Computed values

When MgSnO2 (P4mm) is calculated with PBE+D3(BJ), the conduction-band effective mass is 0.50 m₀. We ran r2SCAN+rVV10 on MgTiO3 (Cm) (remark: doubtful) and found that its conduction-band effective mass is 3.33 m₀. When Ge$_{5}$SiN$_{8}$ (R-3m) is calculated with PBEsol, the conduction-band effective mass is 0.40 m₀. When strontium aluminum niobate (P4/mmm) is calculated with LDA (remark: doubtful), the conduction-band effective mass is 0.39 m₀.